hydrogen-terminated silicon (100)-(2×1) with one hydrogen atom at each end of every dimer, band of the rock of CH3 bonded to N (mixed with the rock of CH3 bonded to C; the lower in wavenumber of 2 such; 2 modes per cell) at the reacting site after the step Si-H* + Hf(NEtMe)4 → Si-NEtMe* + HfH(NEtMe)3, cell area 1.2 nm² | PBEsol (remark: not checked against measurements; the product may have lower forms) | infrared band strength per cell for out-of-plane polarisation 1.5 km/mol
Zr-Al compound Zr₄Al₃ (space group P6/mmm, No. 191), off-center Cl on the Zr site, zirconium site at Wyckoff position 2e | RPBE + defect scattering theory (remark: not checked against measurements) | direction-averaged residual resistivity per atomic percent in the dilute limit 30.5 μΩ cm per at.%
amorphous In-Ga-Zn-O (In:Ga:Zn = 1:1:2), Zn atom (bonded to 4 O; 3.79 Å from the defect) at an O vacancy holding one H (charge +1; as H on metal; the missing O was bonded to 1 In, 1 Ga and 2 Zn; nearest metals Zn at 1.9 Å, Ga at 1.9 Å, In at 2.2 Å, Zn at 2.4 Å and In at 3.4 Å) | LAK on r2SCAN geometries (remark: such values missed their lab check; a learned potential made the glass) | ⁶⁷Zn C_Q 36.0 MHz
the reaction CH3CH* → CH3* + CH* on Mo(321) | optB88-vdW//rev-vdW-DF2 (remark: the same calculation in rev-vdW-DF2 missed its lab check) | activation barrier relative to the adsorbed reactant 0.82 eV
BN (space group F-43m), F on N's site, charge +2, no free-carrier scattering | PBEsol (partly with r2SCAN force constants) + T-matrix and Boltzmann transport (remark: the same calculation in r2SCAN missed its lab check on dopants that give free carriers; the defect's scattering is probably a little low) | lattice thermal conductivity at room temperature for a defect concentration of 1 × 10¹⁷ cm⁻³ 867 W/(m·K) | phonon thermal conductivity at room temperature and a defect density of 1 × 10¹⁸ cm⁻³ 852 W/(m·K) | phonon contribution to the thermal conductivity at room temperature with 1 × 10¹⁹ defects per cm³ 756 W/(m·K) | lattice thermal conductivity at room temperature for a defect concentration of 1 × 10²⁰ cm⁻³ 443 W/(m·K) | phononic thermal conductivity at room temperature with 1 × 10²¹ defects per cubic centimetre 158 W/(m·K)
oxygen vacancy in amorphous InGaZnO₄ (cooling rate 270 K/ps), averaged over samples, EF at the CBM, relative to ½O₂ | HISS (remark: a learned potential made the glass; not checked against measurements) | formation energy of the most stable site plus percolation barrier for migration, charge +2 4.57 eV
a free-standing (11-20) film of 10 cation layers cut from wurtzite (P63mc) ZnO, with 1 HCl taken up on each face per 29 Å² cell | one-shot HSE06 on r2SCAN+rVV10 orbitals and geometries (remark: not checked against measurements; sensitive to the arrangement of H; the k-mesh can miss a band edge) | average ionization potential of the two surfaces 8.13 eV | mean electron affinity of the two faces 5.36 eV | calculated bandgap (counting any surface states) 2.77 eV
amorphous In-Ga-Zn oxide (In:Ga:Zn = 2:1:1), O atom (bonded to 2 In and 2 Zn at 1.97 to 2.17 Å), defect-free, quenched sample 7 | r²SCAN (remark: such values missed their lab check; a learned potential made the glass) | ¹⁷O NMR quadrupolar coupling parameter C_Q -1.98 MHz | quadrupolar asymmetry 0.74
the reaction SiFN(CH3)2* → SiN(CH3)2* + F* on Co/Si-terminated CoSi(100) | harmonic transition-state theory on r2SCAN+rVV10//rev-vdW-DF2 (remark: the same calculation in rev-vdW-DF2 missed its lab check on barriers; the slab's lower magnetic state isn't used) | log10 of the forward rate constant in s⁻¹ at 200 °C 3.7 | log10 of the forward rate constant in s⁻¹ at 300 °C 5.3 | log10 of the forward rate constant in s⁻¹ at 400 °C 6.4 | log10 of the reverse rate coefficient in s⁻¹ per surface site at 300 °C, for unit coverages of the reacting species 11.7
isolated Mo adatom on Ru(0001) with 25% Sn in the top layer | r2SCAN+rVV10 (remark: this method missed its lab check on metal adatoms; the slab's magnetism may be an artefact; the added element's arrangement is assumed) | adsorption energy relative to the free atom (negative = bound) -4.374 eV
dried amorphous SiO₂ surface with strained, exposed Si and a free OH density of 1.4 nm⁻², Si atom (in Cl3Si; bonded to 3 Cl, and to O of the surface) of reacted SiCl4 (split into Cl3Si (on O) and Cl (on Si)), adsorbate coverage of 0.69 per nm² | r2SCAN ΔSCF on r2SCAN+rVV10 geometries (remark: its lab check passed, but had no case like this; one small patch, and a learned potential made the glass; the surface is metastable, as it has a lower form; other products may be lower) | Si 2p3/2 binding energy (referenced to the vacuum level of the adsorbate-free surface, calibrated to one measured line) 109.46 eV | Si 2p3/2 binding energy shift relative to the substrate peak 0.65 eV | initial-state term of ΔEB(Si 2p3/2) relative to the substrate line 0.98 eV | ΔBE_final(Si 2p3/2) vs. substrate peak -0.33 eV
cadmium telluride (space group F4̄3m, No. 216), Shockley partial of 90° character, 1/6⟨112⟩(111) slip system, line along ⟨110⟩, most stable core structure found, dipole array with a core–core distance of 21 Å | r²SCAN (remark: not checked against measurements; the cell has little or no gap, so it may not be converged) | lower end of the bond-angle range at the Te core 99 degrees | largest bond angle in the Te core 123 degrees